First-principles data

Within DFT-r2SCAN, AlGaAg2Ba (No. 44) is found to have a Ba 5d projected DOS at the Fermi level (states/eV per Ba atom) of 0.44, an Ag 4d projected DOS at the Fermi level (states/eV per Ag atom) of 0.046, a Ga 4s projected DOS at the Fermi level (states/eV per Ga atom) of 0.035, a Ga 4p projected DOS at the Fermi level (states/eV per Ga atom) of 0.47 and an Al 3p projected DOS at the Fermi level (states/eV per Al atom) of 0.38.
Within DFT-r2SCAN, CaMgCu (P21/c) is found to have a Ca 3d projected DOS at the Fermi level (states/eV per Ca atom) of 0.51 and a Cu 3d projected DOS at the Fermi level (states/eV per Cu atom) of 0.062.
Within DFT-r2SCAN, Ga3PdCo2 (No. 123) is found to have a Co 3d projected DOS at the Fermi level (states/eV per Co atom) of 0.54, a Pd 4d projected DOS at the Fermi level (states/eV per Pd atom) of 0.22, a Ga 4s projected DOS at the Fermi level (states/eV per Ga atom) of 0.030 and a Ga 4p projected DOS at the Fermi level (states/eV per Ga atom) of 0.19.
Ca2P (No. 225) was studied in r2SCAN+rVV10, where its Ca 3d projected DOS at the Fermi level (states/eV per Ca atom) equals 0.43 and its P 3p projected DOS at the Fermi level (states/eV per P atom) equals 0.056.
Pt7Li (No. 225) was studied in DFT-r2SCAN, where its Pt 5d projected DOS at the Fermi level (states/eV per Pt atom) equals 1.18.
Pt3Pd12Ni (No. 123) was studied in DFT-r2SCAN, where its Ni 3d projected DOS at the Fermi level (states/eV per Ni atom) equals 1.71, its Pd 4d projected DOS at the Fermi level (states/eV per Pd atom) equals 1.16 and its Pt 5d projected DOS at the Fermi level (states/eV per Pt atom) equals 1.37.
Within DFT-r2SCAN, Sn2In2Rh3 (No. 166) is found to have a Rh 4d projected DOS at the Fermi level (states/eV per Rh atom) of 0.25, an In 5s projected DOS at the Fermi level (states/eV per In atom) of 0.10, an In 5p projected DOS at the Fermi level (states/eV per In atom) of 0.11, a Sn 5s projected DOS at the Fermi level (states/eV per Sn atom) of 0.11 and a Sn 5p projected DOS at the Fermi level (states/eV per Sn atom) of 0.13.
IrSr2P (No. 38) was studied in r2SCAN+rVV10, where its Sr 4d projected DOS at the Fermi level (states/eV per Sr atom) equals 0.18, its Ir 5d projected DOS at the Fermi level (states/eV per Ir atom) equals 0.38 and its P 3p projected DOS at the Fermi level (states/eV per P atom) equals 0.23.
Ca2Si3 (No. 63) was studied in DFT-r2SCAN, where its Ca 3d projected DOS at the Fermi level (states/eV per Ca atom) equals 0.42 and its Si 3p projected DOS at the Fermi level (states/eV per Si atom) equals 0.25.
Pt7Al2Sn (I4/mmm) was studied in DFT-r2SCAN, where its Pt 5d projected DOS at the Fermi level (states/eV per Pt atom) equals 0.33, its Al 3p projected DOS at the Fermi level (states/eV per Al atom) equals 0.18, its Sn 5s projected DOS at the Fermi level (states/eV per Sn atom) equals 0.067 and its Sn 5p projected DOS at the Fermi level (states/eV per Sn atom) equals 0.25.
FeMnTiSb (No. 216) was studied in DFT-r2SCAN, where its Ti 3d projected DOS at the Fermi level (states/eV per Ti atom) equals 0.48, its Mn 3d projected DOS at the Fermi level (states/eV per Mn atom) equals 1.50, its Fe 3d projected DOS at the Fermi level (states/eV per Fe atom) equals 1.09, its Sb 5s projected DOS at the Fermi level (states/eV per Sb atom) equals 0.012 and its Sb 5p projected DOS at the Fermi level (states/eV per Sb atom) equals 0.057.
Within DFT-r2SCAN, IrLaP (No. 109) is found to have a La 5d projected DOS at the Fermi level (states/eV per La atom) of 0.43, a La 4f projected DOS at the Fermi level (states/eV per La atom) of 0.074, an Ir 5d projected DOS at the Fermi level (states/eV per Ir atom) of 0.56 and a P 3p projected DOS at the Fermi level (states/eV per P atom) of 0.38.